At the optB86b-vdW level, WNbSi₄ (P4/mmm, no. 123) shows a DOS within ~0.2 eV of EF of 0.243 states/eV per atom.

At the SCAN level, LaSbRu2O6 (R32) (remark: doubtful: the run may have ended in a false, metastable or unconverged electronic or spin state) shows a DOS within ~0.2 eV of EF of 0.918 states/eV per atom and a highest spin magnetic moment among all atomic sites of 0.000 μ_B.